an Si2=N• dangling bond near the Si₃N₄/polar GaN interfaces (2.7 Å into the amorphous Si3N4 from interface 1, the Ga face, (0001), of GaN against Si3N4, total charge 0, reaction: N-H + H′2 → N-H′ + HH′) was studied in HISS (remark: one path at one site in one model; only one step of a longer route, starting from an intermediate; not checked against measurements), where its IS energy vs. isolated neutral passivated site + H₂(g) equals 0.91 eV.
Within r2SCAN meta-GGA, a near-interface Si dangling bond with three Si back-bonds at HfO₂/Si(001) (0.6 Å into the Si from interface 1, the upper (001) face of Si against HfO2, total charge 0, reaction: Si-H + H′2 → Si-H′ + HH′) (remark: one path at one site in one model; an end point may not be fully relaxed; the same calculation in HSE06 missed its lab check) is found to have an IS energy vs. isolated neutral passivated site + H₂(g) of 0.30 eV and a final-state energy relative to the isolated neutral passivated site and gas-phase H₂ of 0.41 eV.
an O dangling bond backed by one Si near the interface of SiO₂ on Si₀.₅Ge₀.₅(001) with the in-plane lattice constant of Si (5.3 Å into the amorphous SiO2 from interface 1, total charge 0, reaction: O-H + H′2 → O-H′ + HH′) was studied in r2SCAN meta-GGA (remark: one path at one site in one model; the reactants have a lower arrangement; the same calculation in HSE06 missed its lab check), where its IS energy vs. isolated neutral passivated site + H₂(g) equals 0.13 eV.
a two-Hf-backed O dangling-bond trap near the amorphous HfO₂/single-layer MoS₂ interface (1.2 Å into the amorphous HfO2 from interface 1, total charge 0, reaction: O-H + H′2 → O-H′ + HH′) was studied in RPBE (remark: one path at one site in one model; not checked against measurements), where its IS energy vs. isolated neutral passivated site + H₂(g) equals 0.43 eV, its relative energy of the transition structure (zero: neutral passivated defect alone + gaseous H₂) equals 1.55 eV and its final-state energy relative to the isolated neutral passivated site and gas-phase H₂ equals 0.43 eV.
A Si dangling bond (backed by three Si, a centre of the Pb family) near the interface of SiO2 on Si(001) (0.9 Å into the Si from interface 1, total charge 0, reaction: Si-H + H′2 → Si-H′ + HH′) was studied in HISS (remark: one path at one site in one model; the same calculation in HSE06 missed its lab check), where its IS energy vs. isolated neutral passivated site + H₂(g) equals 0.13 eV, its relative energy of the transition structure (zero: neutral passivated defect alone + gaseous H₂) equals 2.98 eV and its final-state energy relative to the isolated neutral passivated site and gas-phase H₂ equals 0.25 eV.